Computed values

Task: estimate the r2SCAN, intrinsic part, bands filled at 300 K result for orthorhombic VW (Cmmm).
Answer: r2SCAN SHC -336 ħ/e S/cm and r2SCAN spin Hall conductivity with spin polarization parallel to the spin current 165 ħ/e S/cm

Task: estimate the r2SCAN result for hexagonal YMnCo4(11-20) surface (P-6m2).
Answer: specific surface energy 2.0 J/m^2

Q: What does r2SCAN give for rhombohedral Sc3RhO6 (R-3)?
A: The calculated density is 4.77 g cm⁻³, the energy relative to the most stable decomposition products is 5 meV per atom and the cohesive energy is 6.57 eV atom⁻¹.

Task: estimate the r2SCAN result for hexagonal Li2HfV6N9 (P6_3/mcm).
Answer: formation energy -1.3 eV atom⁻¹

Task: estimate the HSE06 result for tetragonal CuHgZnAlSe4 (I-4).
Answer: calculated band gap 1.4 eV

Task: estimate the Boltzmann equation in the hybrid HSE06 result for trigonal KGa3Al2SnP6 (P3m1).
Answer: wave-like tunneling fraction of κ_L at 300 K from the Boltzmann transport equation with HSE06 0.75 %, maximum-to-minimum directional phonon thermal conductivity ratio at 300 K from HSE06 7.3, lowest principal lattice thermal conductivity κ_lat at T = 300 K with the HSE06 hybrid functional 2.45 W/(m K), mean fractional phonon linewidth ⟨Γ/ω⟩ at T = 300 K from HSE06 0.6 % and orientationally averaged κ_ph at T = 300 K from the BTE with HSE06 force constants 12.74 W/(m K)

Q: What does r2SCAN give for monoclinic CdBi2O (P2/m) (wavelength: 633, thickness: 10)?
A: The flat-surface solar absorptance is 29 %, the visible light transmittance of a film 10 nm thick is 15 %, the photon-energy span of the hyperbolic band is 0.00 eV, the difference in %R between polarizations (λ = 633 nm) is 6 points, the average C_abs/V of a small sphere in water (λ = 400–700 nm) is 10.8 μm² per μm³ and the average C_abs/V of a small sphere in water (λ = 700–1350 nm) is 2.2 μm² per μm³.

Q: What does HSE06 with independent particles give for rhombohedral perovskite LaCoO3 (wavelength: 193)?
A: The α at 193 nm based on the HSE06 electronic structure is 38.84 per μm and the electronic contribution to the relative permittivity from HSE06 bands at the independent-particle level is 5.53.